Calculated properties

Within PBEsol, the (100) surface of CeRh2Sn2 in P4/nmm (8.8 Å film) is found to have a total magnetic moment per atom of 0.0 Bohr magnetons per atom.
Within PET-OMat-S (machine-learned potential), Sn_Ge in Zn2GeSiN4 in #82 (sublattice concentration 1/4) is found to have a substitutional energy of 1.2 eV.
Re_W in CrMo2W in #99 (sublattice concentration 1/8) was studied in PBEsol, where its electronic density of states near the Fermi level (within about 0.4 eV) equals 0.715 states/eV per atom.
Within r2SCAN, a (010) slab of Sn2Ni3CuAu in #8 (t_film = 5.9 Å) is found to have a work function of 4.6 eV.